Computed values

| formula | space group | theory | remark | energy relative to the composition-weighted average of Ga2Te5 and Ga2S5 in their C2/m forms [meV/atom] |
|---|---|---|---|---|
| monoclinic Ga2Te4S | C2/m, no. 12 | r2SCAN+D3(BJ) | doubtful: the cell and its end members may not have kept one structure | 120.5 |